Simulation summary

Compound & Symmetry & Case & Theory & Remark & Result \\
\hline
gaseous HfMe4 & - & name: tetramethylhafnium & r2SCAN-D4//ωB97X-D3(BJ) & not checked against measurements & vertical ionization energy 8.85 eV; ionization energy (adiabatic) 8.46 eV \\
O vacancy in a-InGaZnO4 (quench rate 270 K/ps) & - & N = 168 atoms, sample 2 & HSE06 + transition-state theory with r2SCAN prefactors & a learned potential made the glass; not checked against measurements; corrected for the glass's own relaxation & activation energy of the defect diffusion coefficient, charge +2, 100–400 °C 1.58 eV; Arrhenius pre-exponential of the diffusivity as log10(D0 in cm²/s), q = +2, T = 100–400 °C 0.8 \\
bare Si(100), with buckled dimers (p(2×2)) & - & O atom (in C3H9OSi; bonded to Si, and to Si of the surface) of reacted SiMe3(OMe) (split into C3H9OSi (on Si) and CH3 (on Si)), coverage 0.85 per nm² & HSE06 ΔSCF on r2SCAN+rVV10 geometries & not checked against measurements; other products may be lower & core-level O 1s binding-energy shift (relative to O bonded to C and Si in gaseous SiMe3(OMe)) -1.27 eV \\
initially clean, siloxane-terminated α-quartz SiO2(0001) surface after adsorption of 2.8 HBr molecules per nm² & - & reaction HBr(g) → HBr(surface, split or whole), 1.44 nm² supercell & rev-vdW-DF2//r2SCAN+rVV10 & not checked against measurements; a rebuilt layer, which a real surface needn't reach & average ΔE of reaction over the coverage range from zero to the present coverage -0.61 eV; ΔEr averaged over the coverage interval starting at 1.4 nm⁻² and ending at this coverage -0.45 eV \\
the gas-phase dissociative ionization e⁻ + FeF2(CO)2 → FeF(CO)2 + F⁺ + 2 e⁻ & - & - & ωB97M-V//ωB97X-D3(BJ) & not checked against measurements; a ground state's spin is unsure & Eth (thermochemical, 0 K) 22.13 eV \\
aminated (001) monoclinic HfO2 covered by 3.8 bridging NH2 and 3.8 bridging OH per square nanometre & - & etch step *Hf + *OH + HCl(g) → *Hf-Cl + H2O(g) (HCl turning OH into H2O), 1.06 nm² supercell & transition-state theory on r2SCAN+rVV10 & not checked against measurements; the products lie above the transition state; the surface is metastable, as it has a lower form & common logarithm of the reaction frequency per free site in s⁻¹ at 250 °C, gas supplied at 1 Torr 4.8; common logarithm of the reaction frequency per free site in s⁻¹ at 600 °C, gas supplied at 1 Torr 4.0; log10 of the rate constant (s⁻¹) from the adsorbed state at 25 °C 11.5; log10 of the rate constant (s⁻¹) from the adsorbed state at 250 °C 11.7; log10 of the rate constant (s⁻¹) from the adsorbed state at 600 °C 11.7 \\
Ti2CN & I41/amd & interstitial Ru, an ordered alloy & r2SCAN & - & QTAIM atomic charge q(Ru) 0.10 e; atomic magnetic moment of ruthenium 0.0 Bohr magnetons; trace of the relaxation volume tensor 24.2 Å³; d_min(Ru-C) 1.92 Å; d_min(Ru-N) 1.92 Å; d_min(Ru-Ti) 2.03 Å \\
cuprite (Cu2O) & - & Bi-on-Cu substitution (Bi_Cu) & r2SCAN & - & bismuth Bader net charge at a total defect charge of +2 1.00 e; bismuth Bader net charge at a total defect charge of +1 0.79 e; bismuth Bader net charge at a total defect charge of 0 0.55 e; bismuth Bader net charge at a total defect charge of -1 0.28 e \\
the gas-phase dissociative ionization e⁻ + InCl3(PMe3) → InCl3⁺ + PMe3 + 2 e⁻ & - & - & PBE0-D3(BJ)//ωB97X-D3(BJ) & not checked against measurements & Eth (thermochemical, 0 K) 12.41 eV \\
RuAl & Pm-3m & Ti-on-Ru substitution (Ti_Ru) & PBEsol on r2SCAN geometries & not checked against measurements & dissolution energy of Ti with elemental bulk Ti and Ru as reference states 0.13 eV \\
the reaction CH3CC* → CH2CC* + H* on Ru/Si-terminated CsCl-type RuSi(110) & - & - & rev-vdW-DF2 & not checked against measurements & reaction energy E_rxn, non-interacting separate adsorbates 0.50 eV \\
a-Al2O3 with OH coverage of 7.2 nm⁻² & - & F atom (bonded to W; one of 6 alike) of intact adsorbed WF6, coverage 0.90 × 10¹⁴ cm⁻² & r2SCAN on r2SCAN+rVV10 geometries & one small patch, and a learned potential made the glass; the surface is metastable, as it has a lower form; a bond of the surface opens & initial-state Bader charge of F (no core hole) -0.56 e; range of initial-state F 1s core-level shifts among like atoms (max − min) 0.35 eV \\
hydroxylated wurtzite ZnO(0001), with 5.6 bridging OH per nm² & - & C atom (in C2H5O3Zn; bonded to 2 H, O and C) of the adsorbed product of the step O-ZnEt* + O3 → O-Zn(OOOEt)* (earlier: ZnEt2 binds at O-H and loses Et as C2H6), coverage 0.92 per nm² & HSE06 ΔSCF on r2SCAN+rVV10 geometries & not checked against measurements; the slab has an unscreened polarization field; the product may have lower forms & core-level C 1s binding-energy shift (relative to C bonded to 3 H and C in gaseous ZnEt2) -0.52 eV \\
a-MoO3 with 4.1 OH/nm² (Mo native oxide model) & - & reaction [C4H9S]* + HfCl4 → Cl* + [C4H9S]HfCl3 at a full inhibitor layer of butanethiol (bound by BuSH + OH* → C4H9S* + H2O; 4.1 per nm²), in-plane cell area 1.46 nm², pressure of the gas 10 Pa & transition-state theory on optB88-vdW//r2SCAN+rVV10 & not checked against measurements; from a constrained structure, not a true saddle; one patch of a glass that a learned potential made; the products lie above the transition state; with estimated vibrations & Arrhenius activation energy at 250 °C, relative to the adsorbed state 1.20 eV; log10 of the rate constant from the adsorbed state in s⁻¹ at 250 °C 1.5; log10 of the reactive sticking coefficient at 250 °C -9.8 \\
wurtzite-type GaN with magnesium substituted on 4.17% and niobium on 2.08% of the cation sites & - & 0 GPa, Ga45Mg2NbN48 quasirandom supercell, single configuration, one polar domain & r2SCAN+rVV10 & this method missed its lab check & piezoelectric tensor component d33 3.1 pm/V; piezoelectric tensor component d31 -1.6 pm/V; piezoelectric tensor component d15 -3.3 pm/V; d33,f of a substrate-clamped film along the c axis 2.29 pm/V \\
m-ZrO2 & - & La-on-Zr substitution (La_Zr), charge -1, atom: Zr with 7 O at 1.98 to 2.27 Å, 4.0 Å from the defect & HSE06 ΔSCF on r2SCAN geometries & such values missed their lab check, which had only other elements & Zr 3d XPS chemical shift relative to the defect-free host -0.31 eV \\
α-AlF3 (11-20) & - & reaction Al* + 3 F* + 3 H2(g) → Al vacancy + AlH3(g) + 3 HF(g) at a top Al atom (originally bonded to 5 F), 1.39 nm² supercell & r2SCAN+rVV10 & this method missed its lab check on which materials etch & overall ΔE per removed atom 9.62 eV \\
HF2⁻-mediated Si–N bond scission in the SiCN model cluster Si(CH3)3-NHSiH3 in water & - & 3 extra explicit H2O, [etchant] = 1 M, associative pathway & ωB97M-V/C-PCM//B3LYP-D4 & this method missed its lab check; ωB97M-V's Si-N barriers are far below those from measured etch rates & activation free energy at 25 °C (largest rise from the reactants or any earlier minimum) 94.0 kJ mol⁻¹; log₁₀(k_TST/s⁻¹) per bond (25 °C, [etchant] = 1 M) -3.7 \\
reaction Ni(iPr-dad)2* → Ni(iPr-dad)* + iPr-dad* on Ni/Si-terminated NiSi(111) & - & iPr-dad: 1,4-diisopropyl-1,4-diazabutadiene & harmonic transition-state theory on rev-vdW-DF2 & this method missed its lab check on barriers; the path may rise further; only an estimate, as no saddle converged & base-10 logarithm of the forward reaction rate constant in s⁻¹ at 200 °C 8.4; base-10 logarithm of the forward reaction rate constant in s⁻¹ at 300 °C 9.0; base-10 logarithm of the forward reaction rate constant in s⁻¹ at 400 °C 9.5; log10 of the reaction probability per gas-surface collision at 300 °C 0.0 \\
Sn substitutional at the Se site of freestanding single-layer InSe & - & - & HSE06 & such sites, shapes and spins missed their lab check & net spin magnetic moment (q = -2) 0.0 Bohr magnetons; separation between the Sn atom and its closest neighbour, In, for q = -2 2.82 Å; QB(Sn) at q = -2 -0.05 e \\
amorphous oxide with a metal composition of In:Ga:Zn = 5:1:3 & - & O atom (neighbours Zn at 2.00 Å (which has 4 O), In at 2.17 Å (6 O), In at 2.17 Å (5 O), In at 2.20 Å (5 O); 2.75 Å from the defect) at an O vacancy (charge +2; the missing O was bonded to 3 In and 1 Zn; nearest metals In at 2.3 Å, In at 2.3 Å, Zn at 2.6 Å, In at 2.6 Å and In at 3.7 Å) & LAK ΔSCF on r2SCAN geometries & not checked against measurements; a learned potential made the glass; without the cell's charged background, about 0.2 eV higher per unit of positive charge & O 1s core-level shift (CLS) from the mean O binding energy in the pristine film 0.07 eV \\
amorphous In-Ga-Zn oxide (In:Ga:Zn = 3:1:2) & - & O atom (bonded to 2 In and 1 Zn; to 3 In and 1 Zn without the defect; 2.41 Å from the defect) at an O vacancy (charge +2; the missing O was bonded to 3 In and 1 Zn; nearest metals Zn at 1.9 Å, In at 2.3 Å, In at 2.4 Å, In at 2.6 Å and In at 3.4 Å) & r2SCAN & not checked against measurements; a learned potential made the glass; includes a lasting rearrangement of the glass; without the cell's charged background, about 0.2 eV higher per unit of positive charge; with the core hole its sign may differ & initial-state O 1s core-level binding energy shift relative to the O average in the defect-free film -0.24 eV; initial-state chemical shift of the O 1s XPS binding energy from the same atom's defect-free value 0.32 eV \\
RhCl(CO)2 on H-precovered Rh(111) (6.0 H/nm²) & - & supercell area of 1.01 nm² & rev-vdW-DF2 & - & shortest Rh_ads–Rh_surf distance 2.54 Å; shortest C-Rh distance (adsorbate C, surface Rh) 1.95 Å; shortest Cl-Rh distance (adsorbate Cl, surface Rh) 2.44 Å; longest intra-adsorbate Rh-C bond length 2.01 Å; intra-adsorbate C–O bond length 1.18 Å; intra-adsorbate Rh–Cl bond length 2.43 Å \\
antipolar orthorhombic (Pbca) HfO2 with Y on 3.12% of the cation sites and F on 1.56% of the anion sites & - & stress-free, one quasi-random Hf31YO63F cell & r2SCAN & not checked against measurements & short lattice constant of the pseudocubic cell 5.017 Å; second-longest pseudocubic lattice parameter 5.076 Å; longest pseudocubic lattice parameter 5.237 Å \\